First-principles data

DFT (PBE) gives TaP in P-6m2 (under -1.2% of biaxial strain in the (0001) plane) an electronic DOS in a window of about ±0.4 eV centered on the Fermi energy of 0.168 states/eV per atom.